ZrMoN [P4/nmm]
functional: r²SCAN
states at the Fermi level: 0.39 per eV per atom